Al2InP2As (I-4m2) was studied in PET-OMAD-S (machine-learned potential), where its lowest zone-center optical phonon frequency (negative if imaginary) equals 73.70 cm^-1.

InZr8 (I4/mmm) was studied in PET-OMat-S (machine-learned potential), where its lowest zone-center optical phonon frequency (negative if imaginary) equals 81.71 cm^-1.

Within PBEsol, Ba3OS2 (P-3m1) is found to have a lowest zone-center optical phonon frequency (negative if imaginary) of 55.08 cm^-1.

L21 InPd2Mn (at 2.5 GPa) was studied in PBEsol, where its lowest zone-center optical phonon frequency (negative if imaginary) equals 126.1 cm^-1.

Within HSE06, Cu2Mg2Ba (I4/mmm) (+0.75% uniaxial strain along [001]) is found to have a lowest zone-center optical phonon frequency (negative if imaginary) of 88.10 cm^-1.

Within r2SCAN, AlBP2 (P-4m2) is found to have a lowest zone-center optical phonon frequency (negative if imaginary) of 203.6 cm^-1.

Within rVV10, ZrMoSe3Te (P3m1) is found to have a lowest zone-center optical phonon frequency (negative if imaginary) of 19.65 cm^-1.

Within HSE06, CrY2N (R-3m) is found to have a lowest zone-center optical phonon frequency (negative if imaginary) of 68.72 cm^-1.

Within r2SCAN, PtGdZnGe2 (I-4m2) (on the lattice of MgGdPtGe2) is found to have a lowest zone-center optical phonon frequency (negative if imaginary) of 23.97 cm^-1.

GeTe (Cmcm) was studied in rVV10, where its lowest zone-center optical phonon frequency (negative if imaginary) equals 27.67 cm^-1.

GaInO3 (Cmc2_1) (-1.5% uniaxial strain along [100]) was studied in rVV10, where its lowest zone-center optical phonon frequency (negative if imaginary) equals 66.36 cm^-1.

Within PBEsol, β-hafnium molybdate (-1% biaxial strain in the (001) plane) is found to have a lowest zone-center optical phonon frequency (negative if imaginary) of 61.54 cm^-1, an average high-frequency dielectric constant of 4.900 and a zero-frequency electronic refractive index (directional average) of 2.214.

Within r2SCAN, wolframite-type GaTaO4 (P2/c) is found to have a lowest zone-center optical phonon frequency (negative if imaginary) of 116.0 cm^-1, a mean phonon thermal conductivity κ_ph at a temperature of 300 K of 9.605 W/m·K and an average lattice thermal conductivity of the isotopically pure crystal at 300 K of 9.628 W/m·K.

TiO (P-62m) (-2.4% biaxial strain in the (10-10) plane, other dimensions held) was studied in PET-MAD-S 1.6 (machine-learned potential), where its lowest zone-center optical phonon frequency (negative if imaginary) equals 282.6 cm^-1.

D019 GaFe3 (+1.6% uniaxial strain along [0001], other dimensions held) was studied in r2SCAN, where its lowest zone-center optical phonon frequency (negative if imaginary) equals 17.46 cm^-1.

ordered In0.5Ga0.5Bi (P3m1) was studied in PBEsol, where its lowest zone-center optical phonon frequency (negative if imaginary) equals 16.27 cm^-1.

molybdenum phosphide (P-6m2) (+4.5% shear strain between [0001] and [11-20]) was studied in PET-MAD-S 1.6 (machine-learned potential), where its lowest zone-center optical phonon frequency (negative if imaginary) equals 317.4 cm^-1.

Within PET-MAD-S 1.6 (machine-learned potential), Hg4Zn2Se5Te (P3m1) (+1% biaxial strain in the (10-10) plane) is found to have a lowest zone-center optical phonon frequency (negative if imaginary) of 17.95 cm^-1.

NbWS4 (P2/m) was studied in GFN1-xTB (tight binding), where its lowest zone-center optical phonon frequency (negative if imaginary) equals -109.1 cm^-1.

Within PBEsol, MgO (Fm-3m) (+3% shear strain between [001] and [110]) is found to have a lowest zone-center optical phonon frequency (negative if imaginary) of 385.8 cm^-1, an average high-frequency dielectric constant of 3.248 and a zero-frequency electronic refractive index (directional average) of 1.802. Experiment gives unstrained MgO (Fm-3m) a refractive index of 1.66 (at 4300 nm, 298 K). Experiment gives unstrained MgO (NaCl type, Fm-3m) an electronic permittivity of 2.95 (infrared reflectivity oscillator fit).

Within MACE-MPA-0 (machine-learned potential), SnKP (R3m) is found to have a lowest zone-center optical phonon frequency (negative if imaginary) of 89.90 cm^-1.

Within PBEsol, CaCd2Sb2 (P-3m1) (at 4 GPa) is found to have a lowest zone-center optical phonon frequency (negative if imaginary) of 52.60 cm^-1.

ScAuF4 (P4/mmm) was studied in SevenNet-0 (machine-learned potential), where its lowest zone-center optical phonon frequency (negative if imaginary) equals 34.56 cm^-1.

HfZrRu2Sb2 (P-4m2) was studied in PET-OMAD-S (machine-learned potential), where its lowest zone-center optical phonon frequency (negative if imaginary) equals 73.37 cm^-1.

Within PBEsol, MgAgAs (P4/nmm) is found to have a lowest zone-center optical phonon frequency (negative if imaginary) of 69.43 cm^-1.

Within HSE06+D3, RuHfI6 (P-31m) (+0.75% biaxial strain in the (0001) plane) is found to have a lowest zone-center optical phonon frequency (negative if imaginary) of -32.89 cm^-1.

base-centered orthorhombic (BCO) TiNi (-0.5% biaxial strain in the (001) plane) was studied in PBEsol, where its lowest zone-center optical phonon frequency (negative if imaginary) equals 156.3 cm^-1.

CaBi2O6 (P-31m) was studied in MACE-MPA-0 (machine-learned potential), where its lowest zone-center optical phonon frequency (negative if imaginary) equals 67.99 cm^-1.

MgRbH2F (P4/mmm) (+2.25% uniaxial strain along [110], other dimensions held) was studied in PBEsol, where its lowest zone-center optical phonon frequency (negative if imaginary) equals 142.4 cm^-1, its average high-frequency dielectric constant equals 3.112 and its zero-frequency electronic refractive index (directional average) equals 1.764.

CoAlLi2O4 (P2/m) was studied in HSE06, where its lowest zone-center optical phonon frequency (negative if imaginary) equals 235.5 cm^-1.

gallium niobate (I4_1md) was studied in r2SCAN, where its lowest zone-center optical phonon frequency (negative if imaginary) equals 44.43 cm^-1, its mean phonon thermal conductivity κ_ph at a temperature of 300 K equals 3.574 W/m·K, its 300 K lattice thermal conductivity (LTC) transverse to the c axis equals 3.728 W/m·K, its κ_ph ∥ c at 300 K equals 3.265 W/m·K and its average lattice thermal conductivity of the isotopically pure crystal at 300 K equals 3.576 W/m·K.

Within LDA, α-iron disilicide is found to have a lowest zone-center optical phonon frequency (negative if imaginary) of 233.6 cm^-1.